First-principles data

clean Mo(110) surface, surface Mo atom (bonded to H and 10 Mo; level with the adsorbate-free surface's top heavy atom; one of 2 alike) beside reacted BuSH (split into C4H9S (on Mo) and H (on Mo)), surface concentration Γ = 0.89 nm⁻² by r2SCAN on r2SCAN+rVV10 geometries (remark: other products may be lower) => Bader effective charge of molybdenum in the ground state 0.07 e, net Bader charge of the core-ionized molybdenum atom, core-hole charge included -0.36 e